Computed values

We ran r²SCAN+D3(BJ)-ATM on a Zn atom occupying a Ti lattice site (6-fold site) in alpha-C$_{2}$SiTi$_{3}$ (1 out of 24) and found that its density of states N(E) averaged over approximately E$_{F}$ ± 0.4 eV is 0.280 states/eV per atom.